When In₂O₃ (space group #12) is calculated with DFT-HSE06, the calculated bandgap is 2.1 eV. Experimentally, In2O3 (Ia-3) has a band gap of 2.61 eV. When Zn₃Ga₂ (space group #164) is calculated with DFT-PBEsol, the theoretical density is 6.510 g/cm3, the mean NN distance is 2.593 Å, the a is 4.102 Å, the lattice constant c is 5.873 Å and the first-shell ⟨d⟩ at the Zn site is 2.829 Å. We ran DFT (LDA) on Hf3S2SeTe3 (space group R3) and found that its D(E) averaged from about 0.2 eV below to about 0.2 eV above EF is 0.192 states/eV per atom. We ran MACE-MPA-0 (machine-learned potential) on ordered PbSe₀.₆Te₀.₄ (space group #71) (remark: without LO-TO splitting) and found that its ω_max(Γ) is 161 cm⁻¹. We ran HSE12s+SOC on MoAl (space group #129) and found that its calculated bandgap is 0.0 eV. We ran HSE06+D3 on PF5 (space group P63/mmc) (at 0.5 GPa) and found that its a is 5.474 Å, its lattice constant c is 6.067 Å, its theoretical density is 2.656 g/cm3, its mean NN distance is 1.551 Å, its shortest F–X distance (X in the first shell) is 1.533 Å and its longest center-to-vertex distance in the F coordination polyhedron is 1.587 Å. Experiment gives PF5 (hexagonal, P63/mmc) at ambient pressure a = 5.563, c = 6.176 Å (frozen solid). We ran DFT-HSE06 on Hf₂VS₃Se₃ (space group #146) and found that its calculated bandgap is 0.0 eV. When Hg₃STe₂ (space group #44) is calculated with Stillinger-Weber (force field), the Voigt–Reuss–Hill shear modulus is 15.93 GPa, the VRH Young's modulus is 43.07 GPa, the isotropic Poisson ratio (VRH) is 0.352, the speed of sound (longitudinal, polycrystalline) is 2.940 km s⁻¹, the transverse elastic wave velocity in the polycrystal is 1.406 km s⁻¹ and the Debye temperature (elastic) is 150.6 K. We ran DFT-PBEsol on HfZrNi₄B₄ (space group #65) ([001], [010] shear strain component = +1.2%) and found that its lowest zone-center optical phonon frequency (negative if imaginary) is 147.0 cm⁻¹. When WMoO6 (space group R3m) (at 6 GPa) is calculated with DFT-r2SCAN, the lowest zone-center optical phonon frequency (negative if imaginary) is -109.7 cm⁻¹. When Cd₅SSe₂Te₂ (space group #160) is calculated with DFT-r2SCAN, the ΔEf is -0.5 eV per atom. When GeTiS₂Se₂ (space group #156) is calculated with r2SCAN+rVV10, the theoretical density is 4.479 g/cm3, the mean NN distance is 2.463 Å, the a is 3.492 Å, the lattice constant c is 24.06 Å and the average distance from the Ge site to its 6 nearest neighbors is 2.477 Å. We ran r2SCAN+D3(BJ) on PtPdTe₃Se (space group #8) and found that its a is 6.902 Å, its b-axis lattice constant is 3.980 Å, its lattice constant c is 10.19 Å, its theoretical density is 9.055 g/cm3, its mean NN distance is 2.657 Å and its average distance between Se and its 3 nearest neighbours is 2.607 Å. When KTl₂InBr₄ (space group #10) (biaxially strained by -2.4% in the (100) plane) is calculated with PET-OMat-S (machine-learned potential), the volume per atom is 38 Å^3/atom. When Pd3IrGeSi3 (space group R3) is calculated with PET-OMat-S (machine-learned potential), the compression modulus is 145 GPa. We ran rev-vdW-DF2 on Nb₂Pd (space group #69) (biaxially strained by -0.5% in the (100) plane) and found that its volume per atom is 17 Å^3/atom. We ran DFT-r2SCAN on Ag2SnPbBr6 (space group Cm) and found that its shortest Br–X distance (X in the first shell) is 2.638 Å and its longest center-to-vertex distance in the Br coordination polyhedron is 3.357 Å. When Co₃Al₂Ga (space group #164) is calculated with DFT (LDA) (remark: doubtful: it includes the strain energy of another functional's geometry), the enthalpy of mixing ΔH_mix from the Pm-3m end members CoAl and CoGa is -2.697 meV per atom. When Ti4CuZn (space group P4/mmm) is calculated with DFT-PBEsol (remark: without LO-TO splitting), the ω_max(Γ) is 287 cm⁻¹. We ran GAM on BaInO₆I (space group #149) and found that its elastic stiffness constant C33 is 88.77 GPa, its elastic stiffness constant C44 is 29.78 GPa, its isotropic Poisson ratio (VRH) is 0.307, its speed of sound (longitudinal, polycrystalline) is 4.826 km s⁻¹, its transverse elastic wave velocity in the polycrystal is 2.549 km s⁻¹ and its Debye temperature (elastic) is 332.1 K. When BaLuO₆Cl (space group #149) is calculated with WC, the ΔEf is -1.5 eV per atom. We ran DFT-PBEsol on Rb₂K₃AgO₂Te (space group #25) (biaxially strained by +3% in the (100) plane) and found that its E_strain is 8.244 meV per atom and its mean in-plane stress σ∥ (positive = tensile) is 1.329 GPa. We ran M11 on Al₂CS (space group #115) (external pressure of 4.5 GPa) and found that its calculated bandgap is 5.8 eV. We ran PET-OMAD-S (machine-learned potential) on In3Ga2As4Sb (space group R3m) and found that its compression modulus is 52 GPa.